Computed values

A 2D slab of YBr3 (yttrium tribromide) (R-3) (4 ML) was studied in PET-MAD-S 1.6+D3(BJ) (machine-learned potential), where its cleavage energy equals 0.19 J/m2.
Within rVV10, a 2D slab of Pt2Se8SnV (C2/m) (1L nanosheet) is found to have a cleavage energy of 0.53 J/m2.
Within PET-MAD-S 1.6+D3(BJ) (machine-learned potential), a 2D slab of BSe (boron monoselenide) (Fmm2) (2 ML) is found to have a cleavage energy of 0.34 J/m2.
A 2D slab of PbTe2Zn (R3m) (3 ML) was studied in rVV10, where its cleavage energy equals 0.34 J/m2.
Within rVV10, a 2D slab of Mo2Se4Te2Zr (Cm) (1L nanosheet) is found to have a cleavage energy of 0.46 J/m2.
Within MACE-MPA-0+D3(BJ) (machine-learned potential), a 2D slab of Se5Sn (C2/m) (4 ML) is found to have a cleavage energy of 0.41 J/m2.
Within rVV10, a sheet of VCl3 (C2/m) (1 layer) is found to have a cleavage energy of 0.27 J/m2.
Within r2SCAN+D3(BJ), a sheet of ThSe2Cl2 (C2/m) (3 layers) is found to have a cleavage energy of 0.24 J/m2.
Within HSE06+D3, a 2D slab of In2S3 (diindium trisulfide) (Cm) (3 ML) is found to have a cleavage energy of 0.23 J/m2.
Within rVV10, a sheet of Sn2PtS5Se (Cm) (2 layers) is found to have a cleavage energy of 0.41 J/m2.
A 2D slab of GdIS (Pmmn) (2 ML) was studied in rVV10, where its cleavage energy equals 0.27 J/m2.
Within MACE-MPA-0+D3(BJ) (machine-learned potential), a sheet of NbS2Br2 (C2/m) (3 layers) is found to have a cleavage energy of 0.39 J/m2.